Calculated properties

Task: estimate the rev-vdW-DF2 result for NbS3-I (space group P-1) (+4.5% shear strain between [100] and [010]).
Answer: energy relative to the unstrained cell 3.852 meV/atom and shear stress 1.444 GPa

Task: estimate the SevenNet-0 (machine-learned potential) result for Ca5Au4Cd (space group P4/mmm).
Answer: volume 25.2 Å³/atom

Q: What does vdW-DF-cx give for Cs2LuInI6 (space group P4/mmm)?
A: The calculated band gap is 0.00 eV.

Task: estimate the r2SCAN+SOC result for FeRhPt (space group I4mm) (+1.2% shear strain between [001] and [100]) (remark: not the ground state).
Answer: density of states within about 0.2 eV of the Fermi level 0.963 states/eV per atom, largest spin moment on one atom 3.232 μB and largest orbital moment on one atom, in size 0.056 μB

Q: What does rev-vdW-DF2 give for TaNb2MoS8 (space group Pmm2) (-0.5% uniaxial strain along [100])?
A: The density of states within about 0.4 eV of the Fermi level is 0.590 states/eV per atom, the energy relative to the unstrained cell is 0.294 meV/atom and the uniaxial stress, positive in tension is -0.880 GPa.

Q: What does DFT-r2SCAN give for W2CoPd4Cu (space group P4/mmm)?
A: The volume is 14.2 Å³/atom.

Task: estimate the DFT-PBEsol result for Sr2AgO2I (space group R-3m).
Answer: static dielectric constant 7.9

Q: What does PET-OMAD-S+D3(BJ) (machine-learned potential) give for Ag2Zn2AlGaSe6 (space group P1)?
A: The formation energy is -0.46 eV/atom.

Task: estimate the Stillinger-Weber (force field) result for Cd2Hg2STe3 (space group R3m) (remark: without LO-TO splitting).
Answer: highest zone-center phonon frequency 314 cm-1

Task: estimate the SevenNet-0 (machine-learned potential) result for HfCuCd (space group P-62m) (remark: doubtful: it relaxed to a cell whose proportions differ from the given one's by over 8%).
Answer: bulk modulus 116 GPa

Task: estimate the DFT-r2SCAN result for Föppl-structure LiO (+0.75% uniaxial strain along [1-100]).
Answer: onset of strong absorption (10 per μm) 4.872 eV, reflectance at 589 nm 7.849 %, refractive index at 589 nm 1.778, extinction coefficient at 589 nm 0.000, refractive index at 193 nm 1.512 and extinction coefficient at 193 nm 0.170

Q: What does DFT-r2SCAN give for Ti3Pt2Ni (space group P21/m) (remark: doubtful: it relaxed to a cell whose proportions differ from the given one's by over 8%)?
A: The formation energy is -0.81 eV/atom.

Q: What does PET-OMAD-S (machine-learned potential) give for InAl7N2P6 (space group Pmm2)?
A: The bulk modulus is 91 GPa.

Q: What does PET-OMAD-S (machine-learned potential) give for MgZnIn (space group C2/m)?
A: The formation energy is -0.07 eV/atom.

Q: What does optB88-vdW give for C7H5Br2NO2 (space group P-1) (remark: doubtful)?
A: The mean electron effective mass is 5.97 m_e.

Task: estimate the DFT-PBEsol result for Sr3Sc2HfO9 (space group P-3m1).
Answer: volume 13.7 Å³/atom

Task: estimate the MACE-MPA-0+D3(BJ) (machine-learned potential) result for NdHI2 (space group R3m) (remark: not the ground state; without LO-TO splitting).
Answer: highest zone-center phonon frequency 954 cm-1

Q: What does DFT-PBEsol give for Cu2CdGeSe4 (space group Aem2)?
A: The volume is 22.8 Å³/atom.

Q: What does DFT-r2SCAN give for RhCu4Al5 (space group C2/m) (+4.5% biaxial strain in the (010) plane, other dimensions held)?
A: The density of states within about 0.2 eV of the Fermi level is 0.289 states/eV per atom, the energy relative to the unstrained cell is 50.64 meV/atom and the mean in-plane stress, positive in tension is 11.46 GPa.

Q: What does SCAN+rVV10 give for In4BP2As3 (space group R3m)?
A: The density of states within about 0.2 eV of the Fermi level is 0.033 states/eV per atom.

Task: estimate the SCAN+rVV10 result for Pb5CdSeTe5 (space group P3m1).
Answer: calculated smallest direct gap 0.953 eV

Task: estimate the DFT-PBEsol result for Ta2Fe3Co (space group R-3m) (spins parallel) (remark: doubtful).
Answer: spin polarisation near the Fermi level 6.18 %

Q: What does DFT-r2SCAN give for PbGe14Si (space group P3m1)?
A: The density is 5.490 g/cm³, the mean distance to the nearest neighbour is 2.464 Å, the lattice constant a is 4.043 Å, the lattice constant c is 26.76 Å and the mean distance from the Pb site to its 4 nearest neighbours is 2.650 Å.

Q: What does MS0 give for TaTi3C2Al2 (space group Pmm2)?
A: The volume is 14.8 Å³/atom.